* MgCdCl4, sheet: PBE lowest optical phonon at the zone centre (negative if imaginary) 68.71 cm⁻¹
* orthorhombic Hf2TiO6 (space group Immm, #71): PBEsol (remark: doubtful) hole mass (harmonic mean over directions) 0.664 m_e